DFT results

Li2BiAsO6 (P4/m) | MACE-MPA-0 (machine-learned potential) | wavenumber of the lowest-lying optical phonon at the Brillouin zone centre (negative if imaginary): -264.9 1/cm